Relaxed structures from a DFT study of Nb(CH3)3Cl2 adsorbed on Si-terminated NbSi2(10-12) precovered with 7.8 Cl per nm²

They can include metastable forms and reference structures, such as a clean host or a free molecule. Learned potentials proposed many of the starting structures, and made any amorphous part.

A slab (C3Cl14H9Nb28Si60), relaxed in rev-vdW-DF2 with the first 45 atoms held:
114
Lattice="14.3393 0 0 -4.658 10.7008 0 0 0 27.5" pbc="T T F"
Si 10.837 1.617 6
Si 6.56 2.243 6.037
Si -0.275 5.184 6
Si 9.787 5.81 6.037
Si 2.952 8.751 6
Si -1.325 9.377 6.037
Si 13.782 0.504 6.487
Si 2.67 4.071 6.487
Si 5.897 7.638 6.487
Nb 8.364 0.541 6.881
Si 4.105 1.081 6.863
Nb 11.592 4.108 6.881
Si 7.332 4.648 6.863
Nb 0.479 7.674 6.881
Si 10.559 8.215 6.863
Nb 0.284 2.986 7.313
Nb 3.511 6.553 7.313
Nb 6.738 10.12 7.313
Nb 1.702 0.082 7.744
Nb 4.929 3.648 7.744
Nb 8.156 7.215 7.744
Si 9.119 3.031 7.763
Si -1.993 6.598 7.763
Si 1.234 10.165 7.763
Si 12.238 1.901 8.138
Si 1.126 5.468 8.138
Si 4.353 9.035 8.138
Si 6.803 2.023 8.588
Si 2.526 2.649 8.626
Si 10.03 5.59 8.588
Si 5.753 6.216 8.626
Si -1.082 9.157 8.588
Si 8.981 9.783 8.626
Si 9.748 0.911 9.076
Si -1.364 4.478 9.076
Si 1.863 8.045 9.076
Nb 4.331 0.947 9.47
Si 0.071 1.487 9.451
Nb 7.558 4.514 9.47
Si 3.298 5.054 9.451
Nb 10.785 8.081 9.47
Si 6.525 8.621 9.451
Nb 10.589 3.393 9.901
Nb -0.523 6.96 9.901
Nb 2.704 10.526 9.901
Nb 12.001 0.498 10.269
Si 5.083 3.434 10.319
Nb 0.902 4.07 10.334
Si 8.331 6.989 10.329
Nb 4.124 7.626 10.282
Si -2.806 10.601 10.339
Si 8.207 2.299 10.69
Si 11.401 5.862 10.694
Si 0.341 9.419 10.701
Si 1.747 6.664 11.134
Si 4.961 10.204 11.123
Si 12.853 3.087 11.202
Si 5.961 5.979 11.2
Si 9.168 9.563 11.231
Si 2.688 2.439 11.323
Si 5.713 1.326 11.75
Si 8.963 4.891 11.823
Si -2.174 8.502 11.761
Nb 0.235 1.364 12.029
Nb 3.581 4.99 11.952
Nb 6.712 8.504 11.985
Si -0.78 5.425 12.054
Si 2.567 8.995 12.13
Si 10.388 1.837 12.198
Nb 3.365 0.187 12.436
Nb 6.608 3.772 12.379
Nb 9.805 7.369 12.434
Si 12.183 0.098 12.843
Nb 7.977 0.796 12.783
Nb 0.153 7.909 12.829
Nb 11.225 4.418 12.914
Si 4.402 7.481 12.87
Si 1.289 4.672 12.979
Si 7.435 6.331 13.122
Si 4.262 2.794 13.245
Si -3.668 9.966 13.256
Si -2.227 6.752 13.494
Si 1.007 10.247 13.5
Si 8.882 3.057 13.69
Si 5.141 9.851 13.733
Si 12.442 2.211 13.759
Si 2.318 6.736 13.899
Cl 0.785 2.865 14.194
Cl 6.551 5.13 14.692
Cl 9.696 8.659 14.737
Cl 2.543 0.005 14.875
Cl 6.759 0.409 15.134
Cl -1.056 7.539 15.117
Cl 4.101 2.844 15.342
Cl 11.502 4.8 15.34
Cl 12.474 1.666 15.781
Cl 8.907 2.973 15.786
Cl 5.461 9.409 15.761
Cl 2.669 6.396 15.93
H 9.047 5.987 16.519
H 7.765 7.261 16.637
C 8.496 6.661 17.195
H 6.185 3.585 17.389
H 9.222 7.331 17.69
Cl 5.519 6.533 18.297
C 6.617 3.603 18.402
H 7.321 2.768 18.516
Nb 7.56 5.504 18.763
H 5.798 3.5 19.134
Cl 9.628 4.517 19.159
C 7.478 6.335 20.745
H 7.486 7.434 20.66
H 6.533 6.029 21.22
H 8.326 6.007 21.359

A slab (C3Cl14H9Nb28Si60), relaxed in rev-vdW-DF2 with the first 45 atoms held:
114
Lattice="14.3393 0 0 -4.658 10.7008 0 0 0 27.5" pbc="T T F"
Si 10.837 1.617 6
Si 6.56 2.243 6.037
Si -0.275 5.184 6
Si 9.787 5.81 6.037
Si 2.952 8.751 6
Si -1.325 9.377 6.037
Si 13.782 0.504 6.487
Si 2.67 4.071 6.487
Si 5.897 7.638 6.487
Nb 8.364 0.541 6.881
Si 4.105 1.081 6.863
Nb 11.592 4.108 6.881
Si 7.332 4.648 6.863
Nb 0.479 7.674 6.881
Si 10.559 8.215 6.863
Nb 0.284 2.986 7.313
Nb 3.511 6.553 7.313
Nb 6.738 10.12 7.313
Nb 1.702 0.082 7.744
Nb 4.929 3.648 7.744
Nb 8.156 7.215 7.744
Si 9.119 3.031 7.763
Si -1.993 6.598 7.763
Si 1.234 10.165 7.763
Si 12.238 1.901 8.138
Si 1.126 5.468 8.138
Si 4.353 9.035 8.138
Si 6.803 2.023 8.588
Si 2.526 2.649 8.626
Si 10.03 5.59 8.588
Si 5.753 6.216 8.626
Si -1.082 9.157 8.588
Si 8.981 9.783 8.626
Si 9.748 0.911 9.076
Si -1.364 4.478 9.076
Si 1.863 8.045 9.076
Nb 4.331 0.947 9.47
Si 0.071 1.487 9.451
Nb 7.558 4.514 9.47
Si 3.298 5.054 9.451
Nb 10.785 8.081 9.47
Si 6.525 8.621 9.451
Nb 10.589 3.393 9.901
Nb -0.523 6.96 9.901
Nb 2.704 10.526 9.901
Nb 12.017 0.47 10.301
Si 5.099 3.48 10.335
Nb 0.891 4.063 10.326
Nb 4.139 7.635 10.275
Si -2.792 10.565 10.35
Si 8.298 7.031 10.377
Si 8.184 2.273 10.703
Si 11.443 5.87 10.744
Si 0.323 9.407 10.668
Si 2.742 2.405 11.169
Si 12.829 3.116 11.157
Si 5.943 5.976 11.218
Si 4.945 10.226 11.199
Si 1.717 6.605 11.284
Si 9.171 9.537 11.295
Si 8.974 4.916 11.609
Si 5.737 1.393 11.716
Si -2.203 8.45 11.728
Nb 3.508 4.911 11.932
Nb 0.337 1.461 11.956
Si 10.412 1.846 12.001
Nb 6.691 8.535 12
Si 2.547 8.902 12.056
Si -0.657 5.484 12.194
Nb 3.326 0.194 12.521
Nb 6.596 3.776 12.564
Nb 9.773 7.252 12.597
Si 12.413 0.778 12.831
Nb 0.069 8.045 12.817
Nb 8.035 0.821 12.908
Nb 11.17 4.398 12.928
Si 4.281 7.151 12.869
Si 4.181 2.809 13.096
Si 1.133 4.078 13.122
Si 7.191 6.42 13.281
Si -3.71 10.002 13.286
Si 1.052 10.323 13.305
Si 8.958 3.104 13.424
Si -1.036 2.953 13.741
Si -2.131 6.704 13.667
Si 4.43 9.248 13.72
Cl 7.226 9.915 14.227
H 9.814 8.025 14.439
Cl -1.046 9.444 14.65
Cl 3.254 1.802 14.751
Nb 8.664 5.104 14.969
Cl 1.409 7.244 14.972
Cl 6.452 0.414 15.107
Cl 9.338 1.533 15.063
H 5.564 6.226 15.139
C 6.598 6.595 15.133
C 9.376 7.189 15.093
Cl 6.565 3.675 15.163
Si 1.573 5.118 15.268
H 6.627 7.666 15.358
Cl -4.013 10.188 15.385
Cl 10.882 4.322 15.459
H 8.604 7.761 15.62
Cl 13.271 2.255 15.734
Cl -1.777 6.792 15.768
H 10.222 7.037 15.784
Cl 4.418 9.015 15.83
Cl 3.531 4.955 15.927
H 7.065 6.118 16.026
Cl 0.553 4.777 17.025
C 8.573 4.921 17.198
H 8.793 3.862 17.409
H 7.602 5.16 17.657
H 9.355 5.536 17.669

A slab (C3Cl14H9Nb28Si60), relaxed in rev-vdW-DF2 with the first 45 atoms held:
114
Lattice="14.3393 0 0 -4.658 10.7008 0 0 0 27.5" pbc="T T F"
Si 10.837 1.617 6
Si 6.56 2.243 6.037
Si -0.275 5.184 6
Si 9.787 5.81 6.037
Si 2.952 8.751 6
Si -1.325 9.377 6.037
Si 13.782 0.504 6.487
Si 2.67 4.071 6.487
Si 5.897 7.638 6.487
Nb 8.364 0.541 6.881
Si 4.105 1.081 6.863
Nb 11.592 4.108 6.881
Si 7.332 4.648 6.863
Nb 0.479 7.674 6.881
Si 10.559 8.215 6.863
Nb 0.284 2.986 7.313
Nb 3.511 6.553 7.313
Nb 6.738 10.12 7.313
Nb 1.702 0.082 7.744
Nb 4.929 3.648 7.744
Nb 8.156 7.215 7.744
Si 9.119 3.031 7.763
Si -1.993 6.598 7.763
Si 1.234 10.165 7.763
Si 12.238 1.901 8.138
Si 1.126 5.468 8.138
Si 4.353 9.035 8.138
Si 6.803 2.023 8.588
Si 2.526 2.649 8.626
Si 10.03 5.59 8.588
Si 5.753 6.216 8.626
Si -1.082 9.157 8.588
Si 8.981 9.783 8.626
Si 9.748 0.911 9.076
Si -1.364 4.478 9.076
Si 1.863 8.045 9.076
Nb 4.331 0.947 9.47
Si 0.071 1.487 9.451
Nb 7.558 4.514 9.47
Si 3.298 5.054 9.451
Nb 10.785 8.081 9.47
Si 6.525 8.621 9.451
Nb 10.589 3.393 9.901
Nb -0.523 6.96 9.901
Nb 2.704 10.526 9.901
Nb 12.001 0.498 10.268
Si 5.083 3.433 10.321
Nb 0.902 4.069 10.335
Si 8.331 6.988 10.329
Nb 4.124 7.625 10.283
Si -2.807 10.601 10.34
Si 8.206 2.301 10.69
Si 11.401 5.862 10.693
Si 0.342 9.418 10.701
Si 1.747 6.662 11.135
Si 4.962 10.204 11.121
Si 12.854 3.087 11.201
Si 5.959 5.977 11.201
Si 9.165 9.561 11.226
Si 2.687 2.439 11.324
Si 5.712 1.327 11.751
Si 8.961 4.888 11.825
Si -2.171 8.501 11.76
Nb 0.233 1.361 12.031
Nb 3.581 4.988 11.954
Nb 6.712 8.503 11.983
Si -0.781 5.425 12.053
Si 2.566 8.995 12.127
Si 10.385 1.839 12.199
Nb 3.366 0.186 12.434
Nb 6.608 3.773 12.384
Nb 9.805 7.369 12.432
Si 12.182 0.096 12.841
Nb 7.978 0.797 12.78
Nb 0.154 7.908 12.83
Nb 11.224 4.421 12.912
Si 4.401 7.481 12.87
Si 1.287 4.671 12.981
Si 7.433 6.332 13.118
Si 4.262 2.793 13.251
Si -3.678 9.954 13.251
Si -2.229 6.753 13.496
Si 1.008 10.245 13.501
Si 12.435 2.211 13.749
Si 8.879 3.055 13.703
Si 5.141 9.85 13.729
Si 2.319 6.734 13.9
Cl 0.783 2.861 14.199
Cl 6.577 5.151 14.709
Cl 9.68 8.644 14.743
Cl -2.12 10.69 14.864
Cl 6.786 0.405 15.12
Cl -1.055 7.54 15.114
Cl 11.498 4.812 15.333
Cl 4.111 2.83 15.353
Cl 12.441 1.674 15.773
Cl 8.889 2.987 15.798
Cl 5.457 9.417 15.76
Cl 2.666 6.396 15.937
H 4.772 0.381 17.145
H 0.485 0.624 17.24
H 1.64 2.002 17.196
H -0.188 9.312 17.293
C 1.166 1.243 17.839
C -0.13 10.262 17.84
Cl -2.965 8.771 18.097
H 0.593 1.759 18.63
H 0.662 10.201 18.604
Nb 2.674 0.062 18.819
Cl 3.686 2.044 19.508
C -2.306 10.143 20.853
H -1.716 9.229 21.027
H -3.373 9.902 20.984
H 2.649 0.216 21.572

A slab (C3Cl14H9Nb28Si60), relaxed in rev-vdW-DF2 with the first 45 atoms held:
114
Lattice="14.3393 0 0 -4.658 10.7008 0 0 0 27.5" pbc="T T F"
Si 10.837 1.617 6
Si 6.56 2.243 6.037
Si -0.275 5.184 6
Si 9.787 5.81 6.037
Si 2.952 8.751 6
Si -1.325 9.377 6.037
Si 13.782 0.504 6.487
Si 2.67 4.071 6.487
Si 5.897 7.638 6.487
Nb 8.364 0.541 6.881
Si 4.105 1.081 6.863
Nb 11.592 4.108 6.881
Si 7.332 4.648 6.863
Nb 0.479 7.674 6.881
Si 10.559 8.215 6.863
Nb 0.284 2.986 7.313
Nb 3.511 6.553 7.313
Nb 6.738 10.12 7.313
Nb 1.702 0.082 7.744
Nb 4.929 3.648 7.744
Nb 8.156 7.215 7.744
Si 9.119 3.031 7.763
Si -1.993 6.598 7.763
Si 1.234 10.165 7.763
Si 12.238 1.901 8.138
Si 1.126 5.468 8.138
Si 4.353 9.035 8.138
Si 6.803 2.023 8.588
Si 2.526 2.649 8.626
Si 10.03 5.59 8.588
Si 5.753 6.216 8.626
Si -1.082 9.157 8.588
Si 8.981 9.783 8.626
Si 9.748 0.911 9.076
Si -1.364 4.478 9.076
Si 1.863 8.045 9.076
Nb 4.331 0.947 9.47
Si 0.071 1.487 9.451
Nb 7.558 4.514 9.47
Si 3.298 5.054 9.451
Nb 10.785 8.081 9.47
Si 6.525 8.621 9.451
Nb 10.589 3.393 9.901
Nb -0.523 6.96 9.901
Nb 2.704 10.526 9.901
Nb 12.015 0.461 10.301
Nb 0.897 4.081 10.342
Nb 4.132 7.628 10.309
Si -2.817 10.596 10.316
Si 5.106 3.466 10.352
Si 8.295 7.031 10.353
Si 8.192 2.271 10.711
Si 11.392 5.87 10.714
Si 0.335 9.401 10.686
Si 12.844 3.107 11.231
Si 5.961 5.958 11.227
Si 1.769 6.688 11.187
Si 4.939 10.204 11.196
Si 2.724 2.454 11.262
Si 9.193 9.559 11.277
Si 8.99 4.911 11.627
Si 5.814 1.291 11.725
Si -2.171 8.501 11.675
Nb 0.326 1.401 11.951
Si 10.394 1.817 11.992
Nb 3.605 4.946 12.018
Nb 6.71 8.532 11.982
Si -0.803 5.453 12.067
Si 2.555 8.938 12.114
Nb 3.392 0.188 12.35
Nb 6.666 3.731 12.539
Nb 9.702 7.297 12.554
Si 12.373 0.716 12.83
Nb 8.054 0.784 12.935
Si 4.324 7.247 12.891
Nb 0.055 7.945 12.87
Nb 11.204 4.449 12.977
Si 1.314 5.232 13.042
Si 4.285 2.659 13.148
Si 7.165 6.402 13.269
Si -3.619 9.978 13.253
Si -2.286 6.835 13.431
Si 0.99 10.204 13.432
Si 9.03 3.088 13.481
Si 4.529 9.311 13.803
Cl 0.697 2.734 14.128
Si 12.835 2.69 14.075
Cl 7.321 9.806 14.202
H 9.483 8.19 14.347
Cl 3.654 4.202 14.634
Cl 3.488 1.135 14.752
Nb 8.708 5.173 14.913
Si 1.096 6.55 14.955
Cl -1.542 8.07 15.048
Cl 9.36 1.608 15.123
H 5.546 6.099 15.145
C 6.555 6.537 15.114
C 9.378 7.303 15.067
Cl 6.552 0.292 15.175
Cl 6.71 3.628 15.158
H 6.523 7.607 15.341
Cl -3.932 10.256 15.339
Cl 11.005 4.757 15.51
H 10.301 7.349 15.659
H 8.578 7.726 15.693
Cl 4.756 9.254 15.914
Cl 12.641 1.979 16.05
H 7.073 6.091 15.997
Cl -0.129 5.365 16.181
Cl 2.669 6.907 16.246
C 8.608 5.062 17.158
H 8.975 4.047 17.385
H 7.607 5.159 17.605
H 9.283 5.789 17.631

A slab (C3Cl14H9Nb28Si60), relaxed in rev-vdW-DF2 with the first 45 atoms held:
114
Lattice="14.3393 0 0 -4.658 10.7008 0 0 0 27.5" pbc="T T F"
Si 10.837 1.617 6
Si 6.56 2.243 6.037
Si -0.275 5.184 6
Si 9.787 5.81 6.037
Si 2.952 8.751 6
Si -1.325 9.377 6.037
Si 13.782 0.504 6.487
Si 2.67 4.071 6.487
Si 5.897 7.638 6.487
Nb 8.364 0.541 6.881
Si 4.105 1.081 6.863
Nb 11.592 4.108 6.881
Si 7.332 4.648 6.863
Nb 0.479 7.674 6.881
Si 10.559 8.215 6.863
Nb 0.284 2.986 7.313
Nb 3.511 6.553 7.313
Nb 6.738 10.12 7.313
Nb 1.702 0.082 7.744
Nb 4.929 3.648 7.744
Nb 8.156 7.215 7.744
Si 9.119 3.031 7.763
Si -1.993 6.598 7.763
Si 1.234 10.165 7.763
Si 12.238 1.901 8.138
Si 1.126 5.468 8.138
Si 4.353 9.035 8.138
Si 6.803 2.023 8.588
Si 2.526 2.649 8.626
Si 10.03 5.59 8.588
Si 5.753 6.216 8.626
Si -1.082 9.157 8.588
Si 8.981 9.783 8.626
Si 9.748 0.911 9.076
Si -1.364 4.478 9.076
Si 1.863 8.045 9.076
Nb 4.331 0.947 9.47
Si 0.071 1.487 9.451
Nb 7.558 4.514 9.47
Si 3.298 5.054 9.451
Nb 10.785 8.081 9.47
Si 6.525 8.621 9.451
Nb 10.589 3.393 9.901
Nb -0.523 6.96 9.901
Nb 2.704 10.526 9.901
Nb 12 0.497 10.267
Si 5.083 3.433 10.321
Nb 0.903 4.071 10.335
Si 8.332 6.988 10.328
Nb 4.125 7.626 10.281
Si -2.807 10.602 10.341
Si 8.206 2.299 10.693
Si 11.401 5.863 10.693
Si 0.341 9.419 10.701
Si 1.747 6.663 11.134
Si 4.961 10.205 11.122
Si 12.855 3.085 11.198
Si 5.959 5.977 11.2
Si 9.167 9.563 11.23
Si 2.687 2.44 11.326
Si 5.711 1.327 11.752
Si 8.962 4.888 11.824
Si -2.173 8.505 11.758
Nb 0.234 1.36 12.031
Nb 3.581 4.99 11.954
Nb 6.713 8.505 11.982
Si -0.779 5.421 12.053
Si 2.567 8.994 12.129
Si 10.385 1.839 12.202
Nb 3.365 0.186 12.437
Nb 6.609 3.773 12.384
Nb 9.805 7.369 12.431
Si 12.181 0.101 12.84
Nb 7.975 0.796 12.784
Nb 0.155 7.908 12.827
Nb 11.224 4.418 12.909
Si 4.408 7.482 12.863
Si 1.29 4.689 12.992
Si 7.434 6.332 13.116
Si 4.262 2.796 13.25
Si -3.672 9.959 13.263
Si -2.226 6.754 13.48
Si 1.005 10.246 13.502
Si 8.88 3.053 13.708
Si 5.144 9.855 13.731
Si 12.446 2.217 13.752
Si 2.331 6.755 13.903
Cl 0.778 2.86 14.192
Cl 6.583 5.151 14.71
Cl 9.678 8.636 14.747
Cl -2.13 10.689 14.877
Cl 6.761 0.4 15.134
Cl -1.063 7.542 15.106
Cl 4.095 2.839 15.344
Cl 11.463 4.797 15.334
Cl 12.447 1.652 15.772
Cl 8.889 2.972 15.803
Cl 5.464 9.42 15.759
Cl 2.733 6.477 15.935
H 0.041 5.183 16.559
H -0.426 3.577 17.22
H -2.909 7.397 17.412
C -0.072 4.584 17.475
H 10.361 6.053 17.94
H 0.91 4.521 17.977
C 11.194 6.705 18.232
Cl -0.139 7.519 18.587
Nb -1.41 5.571 18.841
Cl 11.633 3.659 19.096
H 10.905 7.296 19.121
C -0.94 5.487 20.94
H -0.451 4.52 21.138
H -0.278 6.306 21.247
H -1.877 5.53 21.517
